- NiF2 [Pbcn]: HSE computed energy gap 6.08 eV; vs experiment: NiF2 (P42/mnm): band gap 9.0 eV
- SbSiSe4 [#2]: r2SCAN+rVV10 computed energy gap 1.11 eV
- KMn4IrAs2 [P4/mmm]: r²SCAN magnetic moment per atom 0.00 μ_B/atom
- vanadium molybdenum fluoride (VMoF7) [#74]: r2SCAN+U volumetric mass density 3.33 g/cm^3, ΔE vs. competing phases 38 meV per atom